Simulation summary

RbY$_{2}$AsS$_{2}$ [No. 164] by r²SCAN => mass density 4.18 g/cm^3, ΔE vs. competing phases 6 meV per atom, cohesive energy 5.00 eV atom⁻¹
RbGeON [No. 46] by HSE => calculated electronic band gap 3.84 eV
Pb2Sc12N8S3 [P-6m2] by r²SCAN => enthalpy of formation -1.91 eV atom⁻¹
scheelite-type YVO$_{4}$, (0 0 1) surface plane by r2SCAN+U => specific surface energy 0.85 J/m²
Sr$_{3}$Al$_{2}$Si$_{3}$O$_{12}$ [No. 230], (1 0 0) surface plane by r²SCAN (remark: may be polar) => specific surface energy 1.45 J/m²
CrNb$_{4}$V$_{2}$SiO$_{20}$ [No. 81] by r²SCAN => bulk modulus B 46 GPa
Sr3La5Al4Hf4O24 [R3], (01-12) surface by r²SCAN => specific surface energy 1.28 J/m²
K2S2 [P-62m] by HSE => calculated smallest direct band-gap energy E$_{g}$,dir 2.95 eV
PbMgO3 [R3c] by HSE => calculated electronic band gap 2.07 eV
V$_{4}$P$_{3}$S [No. 194], spin-restricted by r²SCAN => enthalpy of formation -0.93 eV atom⁻¹
CsZr$_{28}$Se$_{30}$ [No. 25] by r²SCAN => calculated electronic band gap 0.00 eV
Sr$_{2}$Bi$_{3}$FeO$_{12}$ [No. 12] by r²SCAN => magnetic moment per atom 0.00 μB per atom
Sr$_{7}$Bi$_{2}$Sn$_{23}$O$_{32}$ [No. 1], (2 $\bar{1}$ 0) surface plane by r²SCAN => specific surface energy 0.44 J/m²
MgCdSi$_{2}$P$_{4}$ [No. 7] by r2SCAN+rVV10 => mean atomic volume 20.9 A^3/atom
Sc$_{9}$Zr$_{10}$N$_{20}$ [No. 166] by r²SCAN => enthalpy of formation -2.01 eV atom⁻¹
CeCuZn$_{7}$Co$_{15}$S$_{32}$ [No. 8], spin-restricted by r²SCAN => enthalpy of formation -0.69 eV atom⁻¹